Calculated properties

Task: estimate the r2SCAN meta-GGA result for magnesium thiogallate (MgGa2S4) in I-4.
Answer: me* 0.31 mₑ

Q: What does r2SCAN meta-GGA give for Zr2MoRh in Fm-3m?
A: The bare conduction-electron plasma energy Ep is 5.28 eV, the ħω of the lowest plasmon is 11.38 eV, the plasmonic FOM (−Re ε/Im ε) at 633 nm is 0.10, the solar energy absorption of an opaque layer is 39 %, the T_lum (film thickness 10 nm) is 22 % and the average interband contribution to Im(ε) in the 800–2500 nm range is 39.

Task: estimate the r²SCAN shifted to the HSE06 gap result for cesium sulfamate (CsNH2SO3) in Pnma.
Answer: zero-frequency electronic refractive index 1.56, electronic part of the relative permittivity (εel) 2.43, 589 nm refractive index 1.57, zero-frequency electronic birefringence Δn(0) 0.022, double refraction for 589 nm light 0.023 and Vd 75

Q: What does HSE06 hybrid DFT give for SrPuH2Cl8 in C2/m?
A: The calculated E_gap is 2.64 eV.

Q: What does r2SCAN meta-GGA give for Zn7Pd4Ba3 in C2/m?
A: The Im ε_inter at ħω = 0.5 eV is 82, the Im ε_inter at ħω = 0.75 eV is 51, the Im ε_inter at ħω = 1 eV is 34, the Im ε_inter at ħω = 1.25 eV is 26, the Im ε_inter at ħω = 1.5 eV is 20 and the Im ε_inter at ħω = 2 eV is 13.

Q: What does r²SCAN+U give for NiTeO2 in P1?
A: The me* is 4.20 mₑ.

Task: estimate the r²SCAN+U result for Ag3CoPd3O8 in C2/m.
Answer: 2p orbital population per O atom (occupied states) 4.9 and O 2p-band center vs. EF (occupied states) -4.69 eV

Task: estimate the r2SCAN meta-GGA result for Ga2Ir2Ta2Zr in R-3m.
Answer: 4s orbital population per Ga atom (occupied states) 1.2, Ga 4s-band center vs. EF (occupied states) -7.03 eV, 4p orbital population per Ga atom (occupied states) 2.5 and Ga 4p-band center vs. EF (occupied states) -3.02 eV

Task: estimate the r²SCAN+rVV10 result for Bi3SbAs4 in Pm-3m.
Answer: nearest-neighbour bond length d(Bi–As) 2.96 Å and nearest-neighbour bond length d(Sb–As) 2.96 Å

Q: What does r²SCAN+rVV10 give for Bi2YK3S6 in C2/m?
A: The cell volume per atom is 26.4 Å³ per atom.

Q: What does r2SCAN meta-GGA give for CuBa2N2 in I4/mmm?
A: The bare plasma frequency ωpl is 2.04 eV, the r.m.s. Fermi speed is 3.37 ×10⁵ m/s, the bulk resistivity × electron mean free path is 40.2 ×10⁻¹⁶ Ω m², the ħω_p,min is 0.19 eV, the largest principal value of ωp is 2.50 eV and the figure of merit ρλ along the optimal transport axis is 26.8 ×10⁻¹⁶ Ω m².

Task: estimate the r2SCAN meta-GGA result for GaSr2GeN in P2_1/m.
Answer: mean Sr Bader volume 19.8 Å³, mean Ga Bader volume 19.5 Å³, mean Ge Bader volume 37.9 Å³ and mean N Bader volume 19.7 Å³